Q: What does DFT (PBE) give for YSc2InN4 (space group I-4m2)?
A: The electron effective mass is 0.31 m_e.